optB86b-vdW run on HoSBr [Pmmn, #59] finished: volume = 29 Å³ per atom